monoclinic HfO2 [P21/c], Re on Hf's site, net spin 1 μB at charge -4 and 0 μB at charge -5
functional: hybrid DFT (HSE06)
remark: an unsure charge correction; such values missed their lab check
E(q = -4, R_eq of q = -5) − E(q = -4, R_eq of q = -4): 0.82 eV
electron–phonon coupling strength (Huang–Rhys factor) in charge state -4, from the geometry of charge state -5: 22
effective phonon energy at charge -4, -4/-5 configuration coordinate: 28 meV
E(q = -5, R_eq of q = -4) − E(q = -5, R_eq of q = -5): 0.77 eV
electron–phonon coupling strength (Huang–Rhys factor) in charge state -5, from the geometry of charge state -4: 21
effective phonon energy at charge -5, -4/-5 configuration coordinate: 28 meV